Calculated properties

| Crystal | Space group | Case | Method | Remark | CBM depth below vacuum [eV] | measured |
|---|---|---|---|---|---|---|
| In2SeS | R3m | sheet, 3 layers | HSE06@PBE | doubtful | 4.9 | - |
| vacancy-ordered double perovskite cesium tin(IV) chloride(111) surface | - | 6.2 Å film | HSE06@PBE | - | 3.7 | - |
| thallium(I) fluoride-I | - | ultrathin sheet, 1 layer | rev-vdW-DF2 | - | 2.3 | - |
| boron nitride (BN) | P-6m2 | ultrathin sheet, 2 layers | GGA-PBEsol | doubtful | 1.6 | BN (cubic, F-43m): electron affinity -0.3 eV |
| hexagonal sodium bismuthide(0001) surface | P63/mmc | 9.6 Å film | DFT-LDA | - | 2.9 | - |
| zinc-blende cadmium(II) oxide(110) surface | - | 9.1 Å film | optB88-vdW | - | 5.4 | - |
| CsKPtCl3Br3(11-20) surface | R3m | 15.0 Å film | HSEsol | - | 4.8 | - |
| Zn3SSe2(11-20) surface | P3m1 | 4.0 Å film | PBE+D4 | - | 3.4 | - |
| Al2In3GaTe2Se4 | - | sheet | GGA-PBEsol | doubtful | 4.2 | - |
| MgTe3(100) surface | P-421m | 3.9 Å film | GGA-PBEsol | - | 4.0 | - |
| β-hafnium nitride bromide | - | ultrathin sheet, 2 layers | DFT-LDA | - | 4.4 | - |
| ordered Si0.5Ge0.5(11-20) surface | R-3m | 3.9 Å film, hydrogen-capped | HSE06@PBE | - | 2.6 | - |